Calculated properties

Q: What does r2SCAN meta-GGA give for orthorhombic Ti5Ge4 (Pnma, orthorhombic) (absolute temperature 600 K)?
A: The cubic anharmonic force as a percentage of the harmonic force at classical thermal displacements is 20, the four-phonon percentage of the total scattering rate of heat-carrying phonons is 7 and the tunnelling contribution as a percentage of thermal conductivity is 15.